DFT results

* PtZrSe<sub>2</sub>Te<sub>2</sub>, nanosheet: HSE06@PBE (remark: doubtful) ionization potential (IP) 5.04 eV